DFT results

## GaInAsSb in Cm
PBE results
d_min(Sb–first shell): 2.648 Å
longest center-to-vertex distance in the Sb coordination polyhedron: 2.867 Å

## Sn8AuSb in C222, +1.5% biaxial strain in the (010) plane
PBEsol results
remark: doubtful: the k-mesh, or the interpolation on it, may be too coarse
d_min(Sb–first shell): 3.077 Å
longest center-to-vertex distance in the Sb coordination polyhedron: 3.211 Å

## ordered Ga0.4Al0.6Sb in Cm
PBE results
d_min(Sb–first shell): 2.691 Å
longest center-to-vertex distance in the Sb coordination polyhedron: 2.700 Å

## ordered Sb2Se1.5Te1.5 in Pm
PBE+D3(BJ) results
d_min(Sb–first shell): 2.634 Å
longest center-to-vertex distance in the Sb coordination polyhedron: 3.527 Å

## InNi2Sb in P21
PBEsol results
d_min(Sb–first shell): 2.500 Å
longest center-to-vertex distance in the Sb coordination polyhedron: 2.804 Å

## GaIn4PSb4 in Cm
PBE results
d_min(Sb–first shell): 2.684 Å
longest center-to-vertex distance in the Sb coordination polyhedron: 2.886 Å

## AlIn5Sb6 in Cm
PBE results
d_min(Sb–first shell): 2.718 Å
longest center-to-vertex distance in the Sb coordination polyhedron: 2.906 Å

## ordered Sb2Se0.5Te2.5 in Cm
PBE+D3(BJ) results
d_min(Sb–first shell): 2.676 Å
longest center-to-vertex distance in the Sb coordination polyhedron: 3.249 Å

## AuSn2Sb2 in C2/c
PBEsol results
d_min(Sb–first shell): 2.847 Å
longest center-to-vertex distance in the Sb coordination polyhedron: 2.847 Å

## InGa3As2Sb2 in Pm
PBEsol results
d_min(Sb–first shell): 2.623 Å
longest center-to-vertex distance in the Sb coordination polyhedron: 2.797 Å

## Bi5SbSe4Te5 in Cm
PBE+D3(BJ) results
d_min(Sb–first shell): 2.971 Å
longest center-to-vertex distance in the Sb coordination polyhedron: 3.172 Å

## Ta2PSbS2 in Cm
PBE results
d_min(Sb–first shell): 2.594 Å
longest center-to-vertex distance in the Sb coordination polyhedron: 3.305 Å

## BiSbTe3 in Cm
PBE+D3(BJ) results
d_min(Sb–first shell): 2.882 Å
longest center-to-vertex distance in the Sb coordination polyhedron: 3.307 Å

## Al4SbPAs2 in Pm
PBEsol results
d_min(Sb–first shell): 2.585 Å
longest center-to-vertex distance in the Sb coordination polyhedron: 2.612 Å

## BiSbSTe2 in Pm
PBEsol results
d_min(Sb–first shell): 2.589 Å
longest center-to-vertex distance in the Sb coordination polyhedron: 2.732 Å

## ordered In0.25Ga0.75Sb in Pm
PBE results
d_min(Sb–first shell): 2.661 Å
longest center-to-vertex distance in the Sb coordination polyhedron: 2.853 Å